Computed values

formula, space group, system, method, remark, result
calcium magnesium platinum oxide (CaMgPt6O8), Pm-3, -, PBE, -, volume 12.3 Å³/atom
ordered Sn0.25Ge0.125Si0.625, Cm, -, PBEsol, -, lattice constant a 8.075 Å; lattice constant b 8.135 Å; lattice constant c 5.743 Å; density 3.966 g/cm³; mean distance to the nearest neighbour 2.442 Å; β of the conventional cell 90.19 °
zinc gallium aluminum oxide (Zn2Ga3AlO8), R-3m, -, SevenNet-0 (machine-learned potential), -, volume 10.5 Å³/atom
Al4SbAs3, P-43m, +1.5% biaxial strain in the (001) plane, PBEsol, without LO-TO splitting, highest zone-center phonon 377 cm-1